{"formula": "freestanding HfO2 membrane with (101) faces and 8 cation layers, derived from the polar oIII polymorph (Pca2_1)", "case": "polar axis c, with 2 × (F⁻ added on the positive face and O replaced by F on the negative face) per 36 Å² cell", "xc": "r2SCAN+rVV10", "remark": "not checked against measurements; the bare film is only metastable; it may have no barrier to the lower form; only metastable", "change in ionisation energy from the bare film (from the bulk band edge, mean of both faces) [eV]": 0.87}
{"formula": "a free-standing (011) film of 8 cation layers cut from polar orthorhombic (Pca21) ZrO2", "case": "polar axis c, with 3 NH3 taken up on each face per 38 Å² cell", "xc": "r2SCAN+rVV10", "remark": "not checked against measurements; the bare film is only metastable; it may have no barrier to the lower form; some molecules are loosely bound and turn easily; sensitive to the arrangement of H; only metastable", "change in ionisation energy from the bare film (from the bulk band edge, mean of both faces) [eV]": -0.89}
{"formula": "freestanding Hf0.5Zr0.5O2 membrane with (-101) faces and 8 cation layers, derived from the monoclinic P21/c polymorph", "case": "Hf and Zr in alternate planes, with 1 NH3 taken up on each face per 35 Å² cell", "xc": "one-shot HSE06 on r2SCAN+rVV10 orbitals and geometries", "remark": "not checked against measurements; sensitive to the arrangement of H", "change in ionisation energy from the bare film (from the bulk band edge, mean of both faces) [eV]": -1.09}
{"formula": "unsupported (0001)-oriented slab of 4 cation layers from the P-3m1 hexagonal polymorph of La2O3", "case": "indexed on a 3.9 × 3.9 × 6.1 Å cell, 2×2 cell, with 1 NH3 taken up on each face per 53 Å² cell", "xc": "one-shot HSE06 on r2SCAN+rVV10 orbitals and geometries", "remark": "not checked against measurements; sensitive to the arrangement of H", "change in ionisation energy from the bare film (from the bulk band edge, mean of both faces) [eV]": -1.11}